Ca8Zn6CdIn (Cmmm) by r²SCAN -> density 3.841 g/cm³, mean distance to the nearest neighbour 3.192 Å
Cu1 Mg3 Rh1 Y3 Zn1 (P$\bar{6}$) by PET-OMat-S (machine-learned potential) -> volume 21.8 Å³ per atom
Br6 Li2 Pd1 (R$\bar{3}$) by PET-OMat-S+D3(BJ) (machine-learned potential) -> lowest optical phonon at the zone centre (negative if imaginary) 73.02 cm⁻¹
CI3F3Si (C2/m), at 1.5 GPa by r²SCAN+D3(BJ)+SOC -> hole mass (harmonic mean over directions) 1.583 m_e